trigonal RbCrS₂O₈ [#147] by r2SCAN+U => slope of E_g versus pressure 37.0 meV/GPa, theoretical slope of E_g versus the natural logarithm of volume -1.06 eV, theoretical a_V (lowest direct gap) -0.99 eV, d ln M/d ln V 0.01, bulk modulus B 28.8 GPa
monoclinic V₂SrO₆ [#12] by r²SCAN => slope of E_g versus pressure 22.6 meV/GPa, theoretical slope of E_g versus the natural logarithm of volume -0.33 eV, bulk modulus B 14.5 GPa